Calculations on the reaction Si-O + NH3 → Si-NH2 + H-O of one molecule with one Si-O bond in a-La2Si2O7 (at one 1.63 Å bond picked for a low transition state, with the attacked Si bonded to 4 O, and the leaving O to 1 Si and 2 La at angles of 100° and 130° to the bond) with r2SCAN on r2SCAN+rVV10 geometries (remark: barely checked against measurements; a learned potential made the glass; other bonds change too; probably about 0.2 eV too low, to judge by coupled cluster on molecules; the search is unsure in glasses with a metal; the highest of 3 saddles; includes a lasting rearrangement of the glass) yield an energy of the activated complex relative to the free gas and the bare glass of 0.74 eV.